When K$_2$RuOsO$_2$Cl$_8$ in No. 2 is calculated with OFR2 (remark: doubtful: it includes the strain energy of another functional's geometry), the ΔE$_{mix}$ vs. C2/m KOsOCl$_4$ and C2/m KRuOCl$_4$ is -12.11 meV/atom.